First-principles data

When inward diffusion of P at the Si-terminated hexagonal MoSi2(10-11) surface (1.4 P atoms/nm², from its most stable site on the surface to that up to 2.15 Å deep) is calculated with RPBE + harmonic transition-state theory on rescaled rev-vdW-DF2 geometries and vibrations (remark: not checked against measurements; the saddle leads to a state with a displaced host atom), the log₁₀[k(200 °C)/s⁻¹] is -35.5, the log₁₀[k(300 °C)/s⁻¹] is -27.2 and the log₁₀[k(400 °C)/s⁻¹] is -21.3.